L10 NiCu (110), 10.6-Å-thick slab by r2SCAN (remark: doubtful) → electronic density of states near the Fermi level (within about 0.2 eV) 1.292 states/eV per atom
copper (001) [Fm-3m], 3.6-Å-thick slab by BLYP → electronic density of states near the Fermi level (within about 0.2 eV) 0.319 states/eV per atom
VIr3 (100) [I4/mmm], 5.7-Å-thick slab by optB88-vdW → electronic density of states near the Fermi level (within about 0.2 eV) 1.341 states/eV per atom
YNi2Si2 (100) [I4/mmm], 5.9-Å-thick slab by PBEsol → electronic density of states near the Fermi level (within about 0.2 eV) 0.609 states/eV per atom
NbWO4 [Cm], sheet, 2 layers by LDA → electronic density of states near the Fermi level (within about 0.2 eV) 0.326 states/eV per atom
ZrTiCS [R3m] by PBE → electronic density of states near the Fermi level (within about 0.2 eV) 0.386 states/eV per atom, average Fermi velocity 2.986 10⁵ m/s
PdNiSi2 [P21/m], (010) surface, 10.2 Å film by PBE → electronic density of states near the Fermi level (within about 0.2 eV) 0.376 states/eV per atom
CoFe [P2/c] by PBEsol → electronic density of states near the Fermi level (within about 0.2 eV) 0.988 states/eV per atom, spin polarisation near the Fermi level -59.06 %, maximum site-projected spin moment 2.555 Bohr magnetons; vs observed: Fe0.5Co0.5 (alloy): ordered moment 2.9 μB (for Fe, neutron diffraction)
PdAl2 [Fm-3m], (311) surface, 7.1 Å film by r2SCAN → electronic density of states near the Fermi level (within about 0.2 eV) 0.439 states/eV per atom
Hf3ZrN4 (11-20) [R-3m], 6.4-Å-thick slab by PBEsol → electronic density of states near the Fermi level (within about 0.2 eV) 0.436 states/eV per atom
InLiO, film, in (110) orientation,, ~9 Å thick, indexed on the ordered crystal's axes, outermost In replaced by Tl by PBEsol → electronic density of states near the Fermi level (within about 0.2 eV) 0.211 states/eV per atom
CaSn (010) [Cmcm], 17.2-Å-thick slab by LDA → electronic density of states near the Fermi level (within about 0.2 eV) 0.476 states/eV per atom
MoReS2Te2 (110) [Imm2], 5.1-Å-thick slab by rev-vdW-DF2 → electronic density of states near the Fermi level (within about 0.2 eV) 0.414 states/eV per atom
rock-salt titanium nitride by PBEsol → electronic density of states near the Fermi level (within about 0.2 eV) 0.422 states/eV per atom, average Fermi velocity 7.069 10⁵ m/s
TiSnSSe3 [Cm], 2D sheet, thickness 1 layer by optB86b-vdW → electronic density of states near the Fermi level (within about 0.2 eV) 0.203 states/eV per atom
PdAuIn4Sb4 (010) [C222], 17.7-Å-thick slab by LDA → electronic density of states near the Fermi level (within about 0.2 eV) 0.436 states/eV per atom
B2 MgAu (110) [Pm-3m], 6.9-Å-thick slab by PBE (remark: doubtful) → electronic density of states near the Fermi level (within about 0.2 eV) 0.336 states/eV per atom
fluorite-type platinum dialuminide (110) [Fm-3m], 12.6-Å-thick slab by r2SCAN (remark: doubtful) → electronic density of states near the Fermi level (within about 0.2 eV) 0.369 states/eV per atom
Li3Ga2 [R-3m] by revPBE → electronic density of states near the Fermi level (within about 0.2 eV) 0.198 states/eV per atom
PtCu2 [P21/m], (010) surface, 4.1 Å film by r2SCAN → electronic density of states near the Fermi level (within about 0.2 eV) 0.646 states/eV per atom
PtNi2 [P2/m] by PBEsol → electronic density of states near the Fermi level (within about 0.2 eV) 1.616 states/eV per atom, spin polarisation near the Fermi level -59.33 %, maximum site-projected spin moment 0.745 Bohr magnetons
IrPtGe2 (010) [Pmc21], 6.3-Å-thick slab by PBE → electronic density of states near the Fermi level (within about 0.2 eV) 0.416 states/eV per atom
Ta2GeTe (010) [Imm2], 5.4-Å-thick slab by PBE → electronic density of states near the Fermi level (within about 0.2 eV) 0.713 states/eV per atom
TaNb3AsP3 [Cm] by PBE (remark: doubtful) → electronic density of states near the Fermi level (within about 0.2 eV) 0.145 states/eV per atom
TiW6 (110) [C2/m], 4.3-Å-thick slab by r2SCAN → electronic density of states near the Fermi level (within about 0.2 eV) 0.968 states/eV per atom
TaWMo [Fmm2] by PBE → electronic density of states near the Fermi level (within about 0.2 eV) 0.464 states/eV per atom, average Fermi velocity 7.901 10⁵ m/s
HfZrCu (100) [I4mm], 6.3-Å-thick slab by PBE → electronic density of states near the Fermi level (within about 0.2 eV) 1.204 states/eV per atom
TiNbO4, film, in (100) orientation,, approximately 10 Å in thickness, {110}-oriented in the parent tetragonal frame, sulfur in place of the outermost oxygen by PBEsol+U → electronic density of states near the Fermi level (within about 0.2 eV) 0.344 states/eV per atom, spin polarisation near the Fermi level 26.48 %, maximum site-projected spin moment 0.879 Bohr magnetons
W2MoSi6 [Immm] by PBE (remark: doubtful) → electronic density of states near the Fermi level (within about 0.2 eV) 0.089 states/eV per atom
GeSi4C (010) [Imm2], 7.3-Å-thick slab by PBEsol → electronic density of states near the Fermi level (within about 0.2 eV) 0.203 states/eV per atom
RbSn3, (0001) film, about 8 Å thick, with Ba for the outermost Rb by PBE → electronic density of states near the Fermi level (within about 0.2 eV) 0.952 states/eV per atom
HfVSi (100) [P4/nmm], 5.4-Å-thick slab by r2SCAN → electronic density of states near the Fermi level (within about 0.2 eV) 0.879 states/eV per atom